First-principles data

compound, symmetry, functional, bulk modulus [GPa]
Ta₂IrAl₃, No. 194, HSE06, 203
LaPdGa₂Si, No. 107, MACE-MPA-0 (machine-learned potential), 80
VPdGeSi, No. 31, PET-OMat-S (machine-learned potential), 125
IrCo₄, No. 166, PBEsol, 247
HgAlSbTe, No. 160, PBEsol, 48
Ti₄WC₄, No. 87, PET-OMat-S (machine-learned potential), 226
Ba₄CdTe₅, No. 139, PBEsol, 33
Mg3In2Se6, R3, PBEsol, 30
MgLaPd2Al, I-4m2, MACE-MPA-0 (machine-learned potential), 71
TaWNi, No. 46, EAM (force field), 228
TiRh2Li, P4/mmm, HSE06, 151
BaSrYAsO₆, No. 216, PBEsol, 153